Computed values

Formula, Space group, Case, measured, Theory, Result
hexagonal ZrAg2, No. 191, (10-10) facet, -, DFT-r2SCAN, workfunction 4.48 eV
tetragonal BaYMn2O5, No. 129, -, -, r2SCAN+U, shear elastic modulus 71 GPa; Young's modulus E 182 GPa
rhombohedral SiP, No. 160, -, -, DFT-HSE06, "minimum direct CB1–CB2 splitting near the CBM (HSE06, up to 5 eV) 0.83 eV; limited electron m*_DOS (HSE06) 1.21 m₀"
tetragonal Ag2HgGeTe4, No. 82, -, -, "Boltzmann transport at a constant relaxation time (r2SCAN's bands fitted to HSE06's, with spin-orbit coupling)", "hole m*_cond at p = 10²⁰ cm⁻³ and 300 K 0.49 m₀; constant-relaxation-time thermoelectric power for 10²⁰ holes/cm³ at 300 K 94 μV K⁻¹; n-type power factor anisotropy at 300 K (best-axis peak over worst-axis value at the same doping) 1.0; best-to-worst-axis S²σ ratio at 300 K, at the hole concentration that maximizes the best-axis S²σ 1.0; complexity factor (n-type, 10²⁰ carriers/cm³, 300 K) 1.8; Fermi surface complexity factor at 300 K for a hole concentration of 10²⁰ cm⁻³ 1.8"
cubic Hf3N4, No. 220, carriers: electrons, -, "PBEsol, with HSE06's band energies", "mobility of electrons along the most favourable axis, calculated with full matrix elements 400 cm² V⁻¹ s⁻¹; electron mobility weighted by the density-of-states effective mass to the power 3/2 210 cm² V⁻¹ s⁻¹; electron momentum relaxation time 96 fs; absolute value of the Seebeck coefficient S at n = 10¹⁸ cm⁻³ (n-type, same model) 380 μV K⁻¹; relative contribution of acoustic phonons to the resistivity for conduction electrons, to the nearest 5 per cent 10 %; electron density-of-states effective mass (HSE06) 0.65 m₀"
tetragonal CsPbF3, No. 99, -, -, r2SCAN+rVV10, ΔHf -2.73 eV atom⁻¹
orthorhombic Sc3ZnAl7Ge, No. 63, -, -, DFT-r2SCAN, mass per unit volume 3.73 g/cm³; energy relative to competing phases 23 meV/atom; total DOS at the Fermi energy 0.28 per eV per atom
trigonal Sc2MoOs3, No. 164, -, -, r2SCAN+rVV10, ΔHf -0.32 eV atom⁻¹
lithiowodginite (LiTa3O8), -, -, -, Boltzmann equation in the hybrid HSE06, "ratio of coherences' conductivity κC to total lattice thermal conductivity at 300 K (Boltzmann equation, HSE06) 19.92 %; max/min LTC anisotropy at 300 K (DFT-HSE06 + BTE) 1.37; smallest eigenvalue of the HSE06 κl tensor at 300 K 2.40 W/m·K; average phonon linewidth-to-frequency ratio at 300 K from the Boltzmann transport equation with HSE06 4.16 %; HSE06-BTE ⟨κl⟩ at 300 K 2.76 W/m·K"
rutile-type TaO2, -, -, "density = 10 g/cm³ (tetragonal, 298 K)", DFT-r2SCAN, mass per unit volume 10.06 g/cm³; energy relative to competing phases 84 meV/atom; E_coh 7.35 eV atom⁻¹; total DOS at the Fermi energy 0.37 per eV per atom
triclinic Dy4MgScAlZrO12, No. 2, -, -, r2SCAN+rVV10, volume 11.5 Å³ per atom
tetragonal ZnNi2O4, No. 141, -, -, r2SCAN+U, compression modulus 182 GPa